r2SCAN predicts that a C atom occupying an O lattice site complexed with interstitial K in low quartz (SiO2) (charge +1, C1 symmetry, local vibrational mode: the only one, an asymmetric Si-C-Si stretch, in a phonon gap) has a fraction of the mode's kinetic energy localized on the defect's C atom of 0.59, a kinetic energy fraction of the mode localized on a Si neighbor at 1.82 Å from the defect C of 0.08, a squared amplitude of the normalized mass-weighted eigenvector on an O atom close to the defect of 0.08, a kinetic energy fraction of the mode localized on a Si neighbor at 1.83 Å from the defect C of 0.07 and an angle of the mode eigenvector to the crystallographic c axis at the defect's carbon atom of 57 deg.
RPBE//rev-vdW-DF2 gives the reaction MoH2Cp2* → MoH2(Cp)* + (Cp)* on Mo(110) precovered with 6.8 O per nm² (1.75 nm² cell) an E_TS − E_IS, with the adsorbed reactant as initial state of 0.23 eV and a saddle-point energy with respect to the gaseous reactant of -0.50 eV.
transition-state theory on PBE0-D3(BJ) predicts that the gas-phase reaction Mg(nPr)2 → MgH(nPr) + propene (remark: not checked against measurements) has a log10 of the first-order rate coefficient at the high-pressure limit, in s⁻¹, at 200 °C of -0.8, a log10 of the first-order rate coefficient at the high-pressure limit, in s⁻¹, at 300 °C of 1.7 and a log10 of the first-order rate coefficient at the high-pressure limit, in s⁻¹, at 400 °C of 3.5.
RPBE//r2SCAN+rVV10 gives Cl-substituted, OH-terminated amorphous InGaZnO4 (rearranged, 1.7 OH nm⁻² replaced) (1.16 nm² cell) (remark: one patch of a glass that a learned potential made) a ΔE_vac vs. the unmodified surface (referenced to the potential deep in the slab) of 0.63 eV.
HSE06 (partly with r2SCAN force constants) + T-matrix and Boltzmann transport gives an Au atom occupying a Ga lattice site in zinc-blende GaAs (charge -2, no free-carrier scattering, 1e20 defects/cm³) (remark: the same calculation in r2SCAN missed its lab check on dopants that give free carriers; from a small supercell, whose images affect the defect strongly) a mean phonon-defect scattering rate at 0.5 THz (mass perturbation only) of 0.038 ns⁻¹, a mean phonon-defect scattering rate at 1 THz (mass perturbation only) of 1.0 ns⁻¹, a mean phonon-defect scattering rate at 1.5 THz (mass perturbation only) of 20 ns⁻¹, a mean phonon-defect scattering rate at 2 THz (mass perturbation only) of 69 ns⁻¹, a mean phonon-defect scattering rate at 3 THz (mass perturbation only) of 25 ns⁻¹ and a mean phonon-defect scattering rate at 4 THz (mass perturbation only) of 7.9 ns⁻¹.
r2SCAN gives nickel at the coincidence-lattice interface of iridium (111) with the titanium-terminated (111) face of TiN (one solute atom per 1.02 nm², matched at 16:13 surface cells, rotated by 13.9°, TiN strained by 0.8% and 0.8%) (remark: not checked against measurements; an idealized interface, with no sites tried inside the TiN; the conductor would break within itself first) a surface segregation energy E_seg^surf relative to substitution in bulk Ir, solute on the TiN fracture surface (negative if bound) of 0.11 eV.
ωB97X-D3(BJ) gives gaseous HfCl4(NCMe)⁻ (doublet, anion of: (acetonitrile)tetrachlorohafnium) a minimum Hf–Cl distance between central atom and ligand of 2.381 Å, a longest Hf–Cl distance from the central atom to a ligand of 2.448 Å, a r(Hf-N) of 2.090 Å, a smallest Cl–Hf–Cl bond angle of 89 deg, a largest Cl–Hf–Cl bond angle of 132 deg and a θ_min(Cl–Hf–N) of 86 deg.
r2SCAN+rVV10 predicts that a lone W ad-atom on Cu(100) (remark: this method missed its lab check on barriers; functionals disagree on its spin) has a minimum activation energy for surface diffusion by hopping of 0.665 eV and an activation energy for adatom exchange with a surface atom of 0.700 eV.